First-principles data

Formula & Symmetry & Method & Result \\
\hline
C20H40CuN6O6 & P-1 & r2SCAN+rVV10 & effective mass of holes at an angle of 2° to [1−10] 20 m_0 \\
Cl4Cs2F2Pu & C2/m, monoclinic & r2SCAN+rVV10 & hole effective mass along the b axis 5.7 m_0; hole effective mass at 4° from the c* axis 31 m_0 \\
In2ThCl6 & P21/c & r2SCAN+rVV10 & effective mass of holes at an angle of 21° to [101] 1.6 m_0; hole effective mass along the b axis 3.5 m_0; effective mass of holes at an angle of 12° to [10−1] 4.4 m_0 \\
BiMnO3 & C2/c, monoclinic & r2SCAN+U & hole effective mass at 31° from the c axis 0.56 m_0; effective mass of holes at 31° to the bc-plane normal 1.3 m_0; hole effective mass along the b axis 2.5 m_0 \\
InLi4O8Rh3 & R-3m, rhombohedral & r²SCAN & effective mass of holes in the a–b plane 2.2 m_0; hole effective mass along c 4.7 m_0 \\
Sr2Cu3O4Br2 & I4/mmm & r²SCAN & effective mass of holes in the a–b plane 0.94 m_0 \\
Cl7Cs3Sn2 & I4/mmm, tetragonal & r2SCAN+rVV10 & effective mass of holes in the a–b plane 0.14 m_0 \\
CuMnO2 & C2/m & r2SCAN+U & hole effective mass along the b axis 1.2 m_0; hole effective mass at 26° from the c* axis 2.9 m_0; mh* (26° from a) 5.4 m_0 \\
C14H13N3OS & P-1, triclinic & r2SCAN+rVV10 & mh* (8° from b) 13 m_0 \\
LaAu2O4 & I41/a & r²SCAN & effective mass of holes in the a–b plane 10 m_0; hole effective mass along c 6.6 m_0 \\
Br6K3Sc & P2_1/c, monoclinic & r2SCAN+rVV10 & mh* (⊥ ab plane) 7.1 m_0; effective mass of holes in the a direction 24 m_0; hole effective mass along the b axis 24 m_0 \\
Cu3ScTe3 & R-3, rhombohedral & r²SCAN & effective mass of holes in the a–b plane 0.31 m_0; hole effective mass along c 0.65 m_0 \\
AlSe2Ta4Te6 & Imm2, orthorhombic & r2SCAN+rVV10 & hole effective mass along the b axis 1.8 m_0; hole effective mass along c 4.6 m_0; effective mass of holes in the a direction 12 m_0 \\
Ca3Ce2HfP6 & C2/m, monoclinic & r²SCAN & hole effective mass along the b axis 0.84 m_0; effective mass of holes in the a direction 0.84 m_0; mh* (⊥ ab plane) 1.3 m_0 \\
Cs2K2BeAs2 & R-3m & r2SCAN+rVV10 & effective mass of holes in the a–b plane 2.1 m_0; hole effective mass along c 8.4 m_0 \\
C16H18Cs2N4O12V2 & P-1 & r2SCAN+rVV10 & effective mass of holes at an angle of 17° to [110] 1.2 m_0; effective mass of holes at an angle of 3° to [1−10] 7.9 m_0 \\
C2Cr2Li3O14P2 & P1, triclinic & r2SCAN+U & effective mass of holes at an angle of 10° to [10−1] 6.1 m_0; effective mass of holes at 10° to the ac-plane normal 16 m_0; effective mass of holes at an angle of 25° to [101] 37 m_0 \\
Na2CuF6 & P21/c & r²SCAN & hole effective mass along the b axis 15 m_0; effective mass of holes in the a direction 16 m_0 \\
C5H15B10IO2 & P-1, triclinic & r2SCAN+rVV10 & mh* (18° from b) 45 m_0 \\
HfZrPt2Sn2 & Pm & r²SCAN & hole effective mass along the b axis 0.69 m_0; hole effective mass at 20° from the c axis 0.73 m_0; effective mass of holes at 20° to the bc-plane normal 0.75 m_0 \\
Ruddlesden-Popper BaFe2La2O7 & - & r2SCAN+U & effective mass of holes in the a–b plane 0.73 m_0 \\
F10MoRb4 & Cm, monoclinic & r²SCAN & hole effective mass along the b axis 5.9 m_0 \\
PaSe6Tl3V2 & C2/m, monoclinic & r2SCAN+rVV10 & mh* (⊥ ab plane) 5.2 m_0; hole effective mass along the b axis 8.5 m_0; effective mass of holes in the a direction 18 m_0 \\
ordered Cs0.8Rb0.2Br & I4/mmm, tetragonal & r2SCAN+rVV10 & effective mass of holes in the a–b plane 3.8 m_0; hole effective mass along c 4.8 m_0 \\